DFT results

With r²SCAN + spin-orbit coupling, we obtain for p-type conduction in Sr2SnBiP (P2_1/m, no. 11) (remark: The undoped crystal's own electrons and holes change the coefficient by 10 μV/K or more up to 10¹⁹ per cm³ at 600 K and up to 10²⁰ at 900 K, and the second set's often at heavier doping and lower temperature too. Those values, of which some even have their sign reversed, hang on the gap, and on giving electrons and holes the same relaxation time. r2SCAN usually makes a gap too narrow. HSE06 gives these bands a gap of 0.40 eV) a Seebeck coefficient at 900 K (doping 1e+18 per cm³) of -177 μV/K, a Seebeck coefficient at 900 K (doping 1e+19 per cm³) of -54 μV/K, a Seebeck coefficient at 900 K (doping 1e+20 per cm³) of 235 μV/K and a Seebeck coefficient at 900 K (doping 1e+21 per cm³) of 92 μV/K.
With r²SCAN + spin-orbit coupling, we obtain for PbTe2 (Pa-3, no. 205) (remark: The undoped crystal's own electrons and holes change the coefficient by 10 μV/K or more up to 10¹⁹ per cm³ at 300 K, up to 10¹⁹ at 600 K and up to 10²⁰ at 900 K, and the second set's often at heavier doping and lower temperature too. Those values hang on the gap, and on giving electrons and holes the same relaxation time. r2SCAN can close a real gap. HSE06 gives these bands no gap) a undoped carriers of each sign (300 K) of 3.6e+18 per cm³, a undoped carriers of each sign (600 K) of 2e+19 per cm³ and a undoped carriers of each sign (900 K) of 5.1e+19 per cm³.